{"formula": "perovskite SnBaO3", "case": "Y(Sn) center, 1 in 8", "xc": "r²SCAN", "remark": "doubtful", "total magnetization of the cell [Bohr magnetons]": 0.327, "largest local magnetic moment (spin contribution) [Bohr magnetons]": 0.029}
{"formula": "Mg2SiO4", "sg": "Fd-3m", "case": "Re substituting for Mg, 1 in 8", "xc": "r2SCAN+rVV10", "total magnetization of the cell [Bohr magnetons]": 1, "largest local magnetic moment (spin contribution) [Bohr magnetons]": 0.626}